DFT results

monoclinic Ba4SbAsI2 [#10] / r2SCAN+rVV10 / absolute value of eQV_zz/h at the arsenic nucleus: 22.7 MHz / highest-frequency As NQR line: 11.6 MHz